When MnPt9Al2 (P4/mmm) is calculated with r²SCAN + SOC, the magnetocrystalline anisotropy constant is -0.76 MJ/m³ and the magnetic anisotropy ΔE is -0.84 meV per magnetic atom.
We ran r²SCAN + SOC on VCo5Al4 (P4/mmm) and found that its magnetocrystalline anisotropy constant is 0.043 MJ/m³ and its magnetic anisotropy ΔE is 0.0063 meV per magnetic atom.
When tetragonal CrNi₁₄Sb (P4/mmm) is calculated with r²SCAN + SOC, the magnetocrystalline anisotropy constant is 0.18 MJ/m³, the magnetic anisotropy ΔE is 0.015 meV per magnetic atom, the magnetic anisotropy field HK is 1.5 T, the hardness parameter κ is 1.57 and the BH_max limit is 18 kJ/m³.
When tetragonal Co₂Mn (I4/mmm) is calculated with r²SCAN + SOC, the magnetocrystalline anisotropy constant is -0.72 MJ/m³ and the magnetic anisotropy ΔE is -0.053 meV per magnetic atom.
When rhombohedral Mn₉ScTi₂ (R3̄m) is calculated with r²SCAN + SOC, the magnetocrystalline anisotropy constant is -1.37 MJ/m³ and the magnetic anisotropy ΔE is -0.17 meV per magnetic atom.
When orthorhombic Cr₂O₆Pd (Pnnm) is calculated with r²SCAN + SOC, the magnetocrystalline anisotropy constant is 0.29 MJ/m³ and the magnetic anisotropy ΔE is 0.084 meV per magnetic atom.
We ran r²SCAN + SOC on triclinic CrMgO₃ (P1̄) and found that its magnetocrystalline anisotropy constant is 0.073 MJ/m³ and its magnetic anisotropy ΔE is 0.022 meV per magnetic atom.
When Nb6FeSn (Pm-3) is calculated with r²SCAN + SOC, the magnetocrystalline anisotropy constant is 0.11 MJ/m³ and the magnetic anisotropy ΔE is 0.10 meV per magnetic atom.
We ran r²SCAN + SOC on CrNiPdPt (I-4m2) and found that its magnetocrystalline anisotropy constant is 0.11 MJ/m³ and its magnetic anisotropy ΔE is 0.019 meV per magnetic atom.
When Zr3CoIr (C2/m) is calculated with r²SCAN + SOC, the magnetocrystalline anisotropy constant is 0.013 MJ/m³ and the magnetic anisotropy ΔE is 0.0078 meV per magnetic atom.
When Fe3CoP2 (Pmc21) is calculated with r²SCAN + SOC, the magnetocrystalline anisotropy constant is 1.04 MJ/m³, the magnetic anisotropy ΔE is 0.14 meV per magnetic atom, the magnetic anisotropy field HK is 2.9 T, the hardness parameter κ is 1.27 and the BH_max limit is 162 kJ/m³.
We ran r²SCAN + SOC on orthorhombic Ni₆Pd₆Y (Immm) and found that its magnetocrystalline anisotropy constant is 0.88 MJ/m³, its magnetic anisotropy ΔE is 0.16 meV per magnetic atom, its magnetic anisotropy field HK is 5.8 T, its hardness parameter κ is 2.74 and its BH_max limit is 29 kJ/m³.
When tetragonal Ni₉ZnZr₂ (P4/mmm) is calculated with r²SCAN + SOC, the magnetocrystalline anisotropy constant is 0.068 MJ/m³ and the magnetic anisotropy ΔE is 0.063 meV per magnetic atom.
When tetragonal CoCr₄Ir₃ (I4/mmm) is calculated with r²SCAN + SOC, the magnetocrystalline anisotropy constant is 4.65 MJ/m³ and the magnetic anisotropy ΔE is 0.61 meV per magnetic atom.
We ran r²SCAN + SOC on V2MoSiO6 (P1) and found that its magnetocrystalline anisotropy constant is 0.31 MJ/m³, its magnetic anisotropy ΔE is 0.064 meV per magnetic atom, its magnetic anisotropy field HK is 3.3 T, its hardness parameter κ is 2.67 and its BH_max limit is 11 kJ/m³.
When orthorhombic NiPt (Pmc2₁) is calculated with r²SCAN + SOC, the magnetocrystalline anisotropy constant is 0.14 MJ/m³ and the magnetic anisotropy ΔE is 0.023 meV per magnetic atom.
We ran r²SCAN + SOC on CoIr5Ga6 (Cmmm) and found that its magnetocrystalline anisotropy constant is 0.095 MJ/m³ and its magnetic anisotropy ΔE is 0.097 meV per magnetic atom.
We ran r²SCAN + SOC on orthorhombic Co₆ScTi₅ (Immm) and found that its magnetocrystalline anisotropy constant is 0.0059 MJ/m³, its magnetic anisotropy ΔE is 0.0010 meV per magnetic atom, its magnetic anisotropy field HK is 0.045 T, its hardness parameter κ is 0.26 and its BH_max limit is 10 kJ/m³.
When tetragonal CmPo₂O₅Br (I4/mmm) is calculated with r²SCAN + SOC, the magnetocrystalline anisotropy constant is -0.63 MJ/m³ and the magnetic anisotropy ΔE is -0.58 meV per magnetic atom.
When tetragonal Co₂Ni₃ (I4/mmm) is calculated with r²SCAN + SOC, the magnetocrystalline anisotropy constant is 1.28 MJ/m³, the magnetic anisotropy ΔE is 0.085 meV per magnetic atom, the magnetic anisotropy field HK is 2.5 T, the hardness parameter κ is 1.00 and the BH_max limit is 323 kJ/m³. In the lab, Co0.4Ni0.6 (alloy, Fm-3m) shows a magnetic anisotropy constant of -0.0074 MJ/m³ (293 K, K1; composition in %).
When rhombohedral CoIr₂Sc₄Zn (R3̄m) is calculated with r²SCAN + SOC, the magnetocrystalline anisotropy constant is 0.64 MJ/m³ and the magnetic anisotropy ΔE is 0.54 meV per magnetic atom.
When monoclinic IrNi₂Pt₂Rh₂ (C2/m) is calculated with r²SCAN + SOC, the magnetocrystalline anisotropy constant is 7.43 MJ/m³, the magnetic anisotropy ΔE is 0.88 meV per magnetic atom, the magnetic anisotropy field HK is 36 T, the hardness parameter κ is 5.90 and the BH_max limit is 53 kJ/m³.
We ran r²SCAN + SOC on orthorhombic AlCrZr (Imma) and found that its magnetocrystalline anisotropy constant is 0.19 MJ/m³, its magnetic anisotropy ΔE is 0.063 meV per magnetic atom, its magnetic anisotropy field HK is 2.2 T, its hardness parameter κ is 2.25 and its BH_max limit is 9 kJ/m³.
When monoclinic Co₂Ni₅ (C2/c) is calculated with r²SCAN + SOC, the magnetocrystalline anisotropy constant is 0.22 MJ/m³, the magnetic anisotropy ΔE is 0.014 meV per magnetic atom, the magnetic anisotropy field HK is 0.47 T, the hardness parameter κ is 0.45 and the BH_max limit is 260 kJ/m³.
When tetragonal CoTiZn (P4mm) is calculated with r²SCAN + SOC, the magnetocrystalline anisotropy constant is -0.19 MJ/m³ and the magnetic anisotropy ΔE is -0.048 meV per magnetic atom.
When rhombohedral triiron aluminide (Fe₃Al) (R3̄m) is calculated with r²SCAN + SOC, the magnetocrystalline anisotropy constant is -0.21 MJ/m³ and the magnetic anisotropy ΔE is -0.022 meV per magnetic atom. In experiments on Fe3Al (phase not stated), the magnetic anisotropy constant is 0.004 MJ/m³ (quenched, disordered, 13.9 wt% Al).
We ran r²SCAN + SOC on tetragonal HfMnRh₄Zn₂ (P4/mmm) and found that its magnetocrystalline anisotropy constant is 0.90 MJ/m³ and its magnetic anisotropy ΔE is 0.64 meV per magnetic atom.
We ran r²SCAN + SOC on ZrCoAu (Cmcm) and found that its magnetocrystalline anisotropy constant is 0.12 MJ/m³ and its magnetic anisotropy ΔE is 0.037 meV per magnetic atom.
We ran r²SCAN + SOC on tetragonal CFeY₂Zn (P4/mmm) and found that its magnetocrystalline anisotropy constant is 0.21 MJ/m³ and its magnetic anisotropy ΔE is 0.12 meV per magnetic atom.
We ran r²SCAN + SOC on hexagonal Ge₆HfMn₆ (P6/mmm) and found that its magnetocrystalline anisotropy constant is -0.28 MJ/m³ and its magnetic anisotropy ΔE is -0.053 meV per magnetic atom.
We ran r²SCAN + SOC on tetragonal Cr₂MoO₆ (P4₂/mnm) and found that its magnetocrystalline anisotropy constant is -0.16 MJ/m³ and its magnetic anisotropy ΔE is -0.047 meV per magnetic atom.
When orthorhombic NiPt₆V₂ (Fmmm) is calculated with r²SCAN + SOC, the magnetocrystalline anisotropy constant is 3.51 MJ/m³, the magnetic anisotropy ΔE is 1.4 meV per magnetic atom, the magnetic anisotropy field HK is 32 T, the hardness parameter κ is 7.72 and the BH_max limit is 15 kJ/m³.